First-principles data

1. SrSi2O5 (Cmce), at 600 K: r2SCAN frequency below which heat is carried (50%) 97 cm-1, frequency below which heat is carried (90%) 526 cm-1
2. Mg2RhAu (P4/mmm): PBEsol with spin–orbit coupling electron phonon coupling lambda 0.16, three lowest branches share of lambda 55 %, superconducting temperature 0.00 K, superconducting temperature anisotropic 0.00 K, Sommerfeld coefficient with phonon enhancement 3.2 mJ/(K² mol of formula units), states of both spins at Fermi level 0.29 per eV per atom
3. CuAl2AsSe2 (I-4m2): r2SCAN mean linear thermal expansion at 300 K 7.2 ppm/K, mean linear thermal expansion from 300 to 1000 K 8.0 ppm/K, fully quasi harmonic thermal expansion at 300 K 7.5 ppm/K, mean Gruneisen parameter at 300 K 0.92, thermal pressure at 300 K 1.6 MPa/K, zero point swelling 0.47 % of volume
4. Ag2InGaTe4 (I-4): r²SCAN with spin–orbit coupling (remark: The undoped crystal's own electrons and holes change the coefficient by 10 μV/K or more up to 10¹⁸ per cm³ at 600 K and up to 10¹⁹ at 900 K, and the second set's often at heavier doping and lower temperature too. Those values hang on the gap, and on giving electrons and holes the same relaxation time. r2SCAN usually makes a gap too narrow. HSE06 gives these bands a gap of 0.93 eV) undoped carriers of each sign (300 K) 7.3e+13 per cm³, undoped carriers of each sign (600 K) 4.4e+16 per cm³, undoped carriers of each sign (900 K) 5.4e+17 per cm³
5. Tl3NbS4 (I-43m): r²SCAN+rVV10 energy above hull 0.0 meV/atom, cohesive energy 4.04 eV/atom, density 6.22 g/cm³, formation energy with spin-orbit coupling -0.714 eV/atom
6. Sc2InIrO8 (Cmmm): r2SCAN mean on site force constant (Sc) 202 N/m, mean on site force constant (In) 246 N/m, mean on site force constant (Ir) 801 N/m, mean on site force constant (O) 202 N/m
7. Ag3TaTe4 (P-43m): r²SCAN+rVV10 highest phonon frequency 201 cm-1, highest longitudinal phonon frequency at gamma 201 cm-1, mean phonon frequency 112 cm-1, Debye temperature of the mean phonon frequency 215 K, widest phonon gap 23 cm-1, zero point energy 20.9 meV/atom
8. CaCu2O4 (Pmna), electrons: HSE06 with spin–orbit coupling Seebeck coefficient at 300 K (doping 1e+18 per cm³) -701 μV/K, Seebeck coefficient at 300 K (doping 1e+19 per cm³) -503 μV/K, Seebeck coefficient at 300 K (doping 1e+20 per cm³) -308 μV/K, Seebeck coefficient at 300 K (doping 1e+21 per cm³) -127 μV/K
9. hexagonal LiZnSb (P63mc): r2SCAN hole Frohlich coupling 0.367, hole polaron binding 11 meV, hole polaron mass 0.23 m_e, mean longitudinal polar phonon 29 meV
10. scheelite-type SmAsO4, at 600 K: r2SCAN lattice thermal conductivity (a) 5.0 W/(m K), lattice thermal conductivity (b) 5.0 W/(m K), lattice thermal conductivity (c) 3.6 W/(m K)
11. NaSnP (P63mc): r²SCAN and r²SCAN+rVV10 highest polar longitudinal frequency 325 cm-1
12. BaSi4O9 (P321), holes: r²SCAN with spin–orbit coupling Seebeck coefficient at 300 K (doping 1e+18 per cm³) 659 μV/K, Seebeck coefficient at 300 K (doping 1e+19 per cm³) 461 μV/K, Seebeck coefficient at 300 K (doping 1e+20 per cm³) 268 μV/K, Seebeck coefficient at 300 K (doping 1e+21 per cm³) 102 μV/K